First-principles data

rutile GeO₂ (space group P4₂/mnm), As_Ge-V_O, charge -1, atom: As with 5 O at 1.94 to 2.01 Å, part of the defect by r²SCAN (remark: the vacancy's electrons may be shared out unevenly) → As Bader charge q (ground state) 1.76 e
ZB GaAs, point defect Niᵢ, defect charge of 0 by r²SCAN → mean Bader charge on 3 As atoms at 2.4 Å from the defect centre -0.67 e, mean Bader charge on 3 Ga atoms at 2.4 Å from the defect centre 0.63 e, QTAIM charge of a single As atom 3.6 Å away from the defect centre -0.66 e, mean Bader charge on 3 Ga atoms at 3.6 Å from the defect centre 0.67 e, QTAIM charge of a single Ga atom 3.8 Å away from the defect centre 0.67 e, mean Bader charge on 3 As atoms at 3.8 Å from the defect centre -0.66 e